Computed values

* SbAsP (P-3m1, #164): r2SCAN average volume per atom 26.2 Å³ per atom
* Cs3BiBr6 (P42/m, #84): r2SCAN crystal density 4.47 g cm⁻³, formation energy with respect to competing phases -20 meV atom⁻¹, cohesive energy Ec 2.86 eV atom⁻¹
* CsVB2O6 (Cc): r2SCAN hydrostatic piezoelectric charge coefficient 13.2 pC/N, highest piezoelectric charge constant in shear 23.2 pC/N, k²_max (thickness-shear mode) 6.7 %
* ZrCuGeP (P4/nmm, #129), wavelength: 633, thickness: 10: r2SCAN, from the optical spectrum ħω_p (Drude) 2.96 eV